Within r2SCAN+rVV10 shifted to the HSE06 gap, RbK2YCl6 (space group R3) is found to have a static refractive index n(0) of 1.58, an electronic part of the relative permittivity (ε_el) of 2.50, an optical constant n at 589 nm of 1.60, a Δn (long-wavelength limit) of 0.005, a birefringence Δn at 589 nm of 0.005 and a ν_d of 44.
Ba2RuPdGa6 (space group R-3m) was studied in DFT (r2SCAN), where its calculated bandgap equals 0.00 eV.
HfMnZn4 (space group F-43m) was studied in DFT (r2SCAN), where its elastic modulus c11 equals 179 GPa, its elastic modulus c12 equals 69.3 GPa and its elastic modulus c44 equals 65.2 GPa.
Within DFT (r2SCAN), MnAlP (space group Pnma) is found to have an average Mn Bader charge of 0.21 e, an average Al Bader charge of 1.62 e and an average P Bader charge of -1.83 e.
Within hybrid DFT (HSE06), C11H13N5 (space group C2/c) is found to have a calculated minimum direct band gap of 3.42 eV and a calculated band gap including spin-orbit coupling of 3.42 eV.
Within DFT (r2SCAN), Sc3IrAl3Si2 (space group P-62m) is found to have an enthalpy of formation of -0.93 eV atom⁻¹.
CeIr4B4 (space group P42/n) was studied in DFT (r2SCAN), where its density of states at the Fermi level equals 0.40 per eV per atom.
Tl2SnF4 (space group P21/m) was studied in DFT (r2SCAN), where its calculated bandgap equals 2.64 eV.